DFT results

Zr3N(0001) surface [R-3c], slab: large
functional: RPBE
adsorption energy of H by RPBE: -1.04 eV

chalcopyrite CuGaS2
functional: DD-r2SCANH with spin-orbit coupling
calculated band gap: 2.23 eV
measured: band gap 2.49 eV (chalcopyrite, direct)